{"compound": "pre-reactive complex for the protonolysis reaction Ta(CH3)(OH)2Cl2 + H2O → Ta(OH)3Cl2 + CH4 in the gas phase", "system": "singlet", "method": "PW6B95-D3(BJ)//ωB97X-D3(BJ)", "remark": "not checked against measurements", "H − H(separated reactants) at 298 K [kJ/mol]": -47.9}
{"compound": "gas-phase ligand-exchange reaction TiH2Cl2 + BH3 → TiH3Cl + BH2Cl", "method": "ωB97X-D3(BJ)", "Ti-H bond length in the first product (bond formed by the reaction) [Å]": 1.68, "Mayer bond order between the newly bonded Ti and H atoms in the first product": 0.97, "Hirshfeld charge q(Ti) in the first product [e]": 0.52}
{"compound": "Si_Ti substitutional defect at the Σ5 (310)[001] STGB in B1-type TiN", "system": "one solute atom per 0.57 nm²", "method": "r²SCAN", "remark": "not checked against measurements", "ΔW_sep per solute atom (Rice-Wang), solute at the most stable site of either fracture surface, negative for embrittlement [eV]": -0.74, "segregation-induced change in ideal work of fracture per unit area, solute at its most stable site on either fracture surface [J/m2]": -0.21, "E(solute at its most stable site on either fracture surface) − E(solute substituted in bulk TiN) [eV]": -1.20}
{"compound": "the reaction chd* → cyclo[CH2CHCHCHCHCH]* + H* on Mo(110) precovered with 2.3 acac per nm²", "system": "1.75 nm² cell, acac: acetylacetonate, chd: 1,3-cyclohexadiene", "method": "harmonic transition-state theory on r²SCAN+rVV10//rev-vdW-DF2", "remark": "the same calculation in rev-vdW-DF2 missed its lab check on clean surfaces' barriers; the layer has a lower arrangement that the search missed; may be too fast, as any rise to the separated fragments isn't counted", "log10 of the rate constant of the forward reaction in s⁻¹ at 200 °C": 10.6, "log10 of the rate constant of the forward reaction in s⁻¹ at 300 °C": 11.0, "log10 of the rate constant of the forward reaction in s⁻¹ at 400 °C": 11.3}
{"compound": "pseudomorphic Al0.25Ga0.75N on GaN(0001)", "system": "Ga atom (bonded to 3 N at 1.95 to 2.00 Å; 1.9 Å from the defect's centre; 4.1 Å into the GaN from the interface at the N face (000-1) of GaN) at an N vacancy (charge 0; spin moment 1 μB; 3.6 Å into the GaN from the interface at the N face (000-1) of GaN) in a stack", "method": "PBEsol ΔSCF on HSE06 geometries", "remark": "atoms' shifts narrowly missed their lab check; one small model of the interface; the alloy is an ordered stand-in", "initial-state part of the defect-induced Ga 2p BE shift (same atom, with vs. without the defect) [eV]": 0.37}
{"compound": "aminated monoclinic HfO2(001), with 3.8 bridging NH2 and 3.8 bridging OH per nm²", "system": "N atom (bonded to 2 C and Hf; one of 3 alike) of intact adsorbed Hf(NMe2)4, coverage 0.95 per nm²", "method": "PBEsol ΔSCF on r²SCAN+rVV10 geometries", "remark": "its lab check passed, but had no case like this; the surface is metastable, as it has a lower form; at best metastable, as a reacted form is lower", "N 1s core-level binding energy (CLBE, from the surface's pre-adsorption vacuum level, aligned to one measured peak) [eV]": 402.07}
{"compound": "wurtzite GaN", "space_group": "P63mc, No. 186", "system": "Be_Ga–V_Ga center, net spin 1 μB at charge +1 and 0 μB at charge 0, in a metastable form at charge 0", "method": "HSE", "remark": "the same atoms are lower as another defect; such barriers missed their lab check, and real ones can be far lower", "classical electron capture barrier at charge +1 from the configuration coordinate diagram [eV]": 0.26, "Marcus barrier for electron capture in charge state +1 [eV]": 0.24, "Marcus barrier for hole capture in charge state 0 [eV]": 0.38}
{"compound": "antipolar Pbca phase of HfO2 with Y and Mo substituted on 12.5% and 6.25% of the cation sites, respectively", "system": "stress-free, one quasi-random Hf26Y4Mo2O64 cell", "method": "r²SCAN", "remark": "not checked against measurements", "energy relative to the polar orthorhombic Pca2_1 phase [meV per formula unit]": -2.1}
{"compound": "gas-phase dissociative ionization e⁻ + BMe2(CH2SiMe3) → BMe(CH2SiMe3)⁺ + CH3 + 2 e⁻", "method": "r²SCAN-D4//ωB97X-D3(BJ)", "remark": "not checked against measurements", "reaction threshold energy from thermochemistry at 0 K [eV]": 9.57}
{"compound": "(OH + H)/Si(100)-(2×1) (one pair per dimer, all OH on one side of the row)", "system": "surface O atom (bonded to H, and to Si of the adsorbate; donating an H bond to O; 1.5 Å above the adsorbate-free surface's top heavy atom) beside reacted SiH2 (turned into H3OSi (with OH from the slab, on Si)), coverage 0.85 per nm²", "method": "PBEsol ΔSCF on r²SCAN+rVV10 geometries", "remark": "its lab check passed, but had no case like this; the surface is metastable, as it has a lower form; other products may be lower", "O 1s core-level binding energy (CLBE, from the surface's pre-adsorption vacuum level, aligned to one measured peak) [eV]": 536.25}
{"compound": "O-vacancy defect with NH added, near the a-Al2O3/a-InGaZnO4 heterointerface", "system": "0.4 Å into the amorphous Al2O3 from interface 2", "method": "TASK", "remark": "one site in one model; shallow levels aren't counted; the passivant doesn't stay bonded at the defect; includes a wider rearrangement of the stack; a more oxidized form may be more stable; a charge that is stable in HSE06 wasn't tried in r2SCAN", "energetically favored charge state with the Fermi level at the top of the valence band of amorphous InGaZnO4 [e]": 6}
{"compound": "perovskite CaTiO3 with 4 Na for Ca and 4 Nb for Ti in 8 formula units", "system": "one quasi-random cell, stress-free, space group P1, pseudocubic axes a ≤ b ≤ c", "method": "r²SCAN+rVV10", "remark": "not checked against measurements; the perovskite cell's tilts and polarity may come from its cation order; the cell is polar, so this may be a frozen ferroelectric's response; includes local shifts around the defects", "polarization P from ionic displacements and formal charges [μC/cm2]": 12.0}
{"compound": "the reaction dmap* → CH3N(CH3)CH2C(CH3)O* + H* on Ni/Si-terminated NiSi(111) precovered with 10.4 O per nm²", "system": "1.16 nm² cell, dmap: 1-dimethylamino-2-propoxide", "method": "optB88-vdW//rev-vdW-DF2", "remark": "the same calculation in rev-vdW-DF2 missed its lab check on clean surfaces' barriers; the surface itself rearranges; the layer rearranges into a lower form than its reference; the layer has a lower arrangement that the search missed; counts from the reactant's rearranged layer; the search may have missed a lower arrangement of the layer; may include a further rebuilding of the surface", "activation energy (Ea) relative to the adsorbed reactant state [eV]": 1.89}
{"compound": "single tin atom on the (100) face of palladium", "method": "transition-state theory on RPBE with PBEsol's prefactor", "remark": "the same calculation in r2SCAN+rVV10 missed its lab check on barriers; the slab's magnetism may be an artefact", "per-path rate constant for hopping in the lowest-barrier direction at 25 °C [s⁻¹]": 0.12, "per-path rate constant for hopping in the lowest-barrier direction at 100 °C [s⁻¹]": 58, "per-path rate constant for hopping in the lowest-barrier direction at 250 °C [s⁻¹]": 69000, "per-path rate constant for hopping in the lowest-barrier direction at 400 °C [s⁻¹]": 3.5e+06}
{"compound": "α-Al2O3", "system": "S_O defect", "method": "HSE", "shortest S–O bond length, q = +5 [Å]": 1.52, "off-center distance of the S dopant, charge state +5 [Å]": 1.37}
{"compound": "GaSb (F-43m) with a substitutional beryllium concentration of 1.1×10²¹ cm⁻³ (6.25% of the gallium sublattice)", "system": "periodic array of neutral dopants, at the undoped r2SCAN+rVV10 lattice", "method": "r²SCAN", "remark": "not checked against measurements", "change in Fermi level penetration into the valence band caused by the spin–orbit interaction (undoped host, rigid-band model, matched hole concentration) [eV]": 0.197}